Simulation summary

At the r²SCAN level, OsGe (space group P2_13) shows a density of 14.79 g/cm³, an energy above competing phases of 172 meV/atom and a cohesive energy of 5.83 eV/atom. According to r²SCAN, a (013)-oriented surface of LaMgSn (space group Pnma) has a work function of 3.3 eV. At the r²SCAN level, Ti4Ir2N3 (space group P-3m1) shows a bulk modulus of 272 GPa. At the r²SCAN level, a (001)-oriented surface of Sc2SiO5 (space group C2/c) shows a surface energy of 1.4 J/m². According to r²SCAN, Tl6WO12 (space group R-3) has a formation energy of -1.1 eV per atom. According to r2SCAN+rVV10, BaSrTaWO3N3 (space group Cc) has a volume of 14 Å³ per atom. According to r2SCAN+rVV10, Cu7Ga8Se16 (space group P-4) has a bulk modulus of 66 GPa. According to RPBE, a (103)-oriented surface of YNi2Si2 (space group I4/mmm) has an adsorption energy of H by RPBE of -0.27 eV, an adsorption energy of N by RPBE of -0.72 eV and an adsorption energy of H less that of N by RPBE of 0.45 eV. According to r2SCAN+rVV10, a (0001)-oriented surface of Lu2Sc2O4(OH)2Se (space group R-3m) has a semilocal ionisation energy of 2.24 eV and a semilocal electron affinity of 0.06 eV. According to HSE06, BaPrAlO4 (space group P2_12_12_1) (remark: 4f levels left out) has a calculated least direct gap of 5.91 eV. At the HSE06 level, Si5O4Se6 (space group C222_1) shows a calculated least direct gap of 3.48 eV and a calculated band gap with spin-orbit coupling of 3.46 eV. At the HSE06 level, CdSiAsP (space group I2_12_12_1) shows a calculated least direct gap of 1.83 eV and a calculated band gap with spin-orbit coupling of 1.80 eV. At the an optimally tuned hybrid with spin-orbit coupling level, TiGe7Si8S32 (space group P-4) shows a calculated band gap of 3.5 eV. According to HSE06+D3, Nd2SeS2 (space group Pnma) (remark: 4f levels left out) has a calculated least direct gap of 1.08 eV and a calculated band gap with spin-orbit coupling of 1.01 eV. At the r2SCAN+rVV10 level, Li5Bi4S9 (space group I4/mmm) shows a density of 5.15 g/cm³, an energy above competing phases of 61 meV/atom, a cohesive energy of 3.39 eV/atom and a states at Fermi level of 0.34 per eV per atom. At the r²SCAN level, CoMnV5N7 (space group P3m1) shows a volume of 9 Å³ per atom.